DFT results

With GFN1-xTB (tight binding), we obtain for rhombohedral ordered InP0.6As0.4 (R3m) (+1% axial strain in the [0001] direction) an atomic volume of 27.2 Å³/atom.